{"compound": "hydroxylated m-HfO2(-111) surface bearing 2.3 terminal and 2.3 bridging OH plus 2.3 H2O per nm²", "system": "reaction O-H* + InMe3 → O-InMe2* + CH4 (first ligand exchange), 1.31 nm² cell", "method": "r²SCAN+rVV10", "ZPE correction to the apparent activation barrier, measured from the separated reactants [eV]": -0.07, "zero-point energy correction to the reaction energy from the separated reactants to the separated products [eV]": 0.02}
{"compound": "glassy TiSi2O6", "system": "reaction Si-O + H2O → Si-OH + H-O of one molecule with one Si-O bond, at one 1.61 Å bond picked as typical, with the attacked Si bonded to 4 O, and the leaving O to 2 Si at an angle of 134° to the bond", "method": "r²SCAN+rVV10", "remark": "a learned potential made the glass; other bonds change too; rough, as the saddle's unstable mode wasn't resolved; the attacked bond doesn't fully break; counted from a lower form of the glass", "ΔE_ZPE at the TS (vs. free gas + empty glass) [eV]": 0.09}